DFT results

antiferrodistortive SrTiO3, Cd-on-Ti substitution, charge -1, spin 1/2, about C1 symmetry, nucleus: Sr with 11 O at 2.45 to 2.96 Å, 2.81 Å from the atom with the most spin | HSE06 (remark: this charge is never the stable one; some of the distortion may be the host's own; the isotropic part lacks core polarization) | isotropic ⁸⁷Sr hyperfine coupling a 3.79 MHz | axial ⁸⁷Sr hyperfine coupling b (A∥ = a + 2b) -0.17 MHz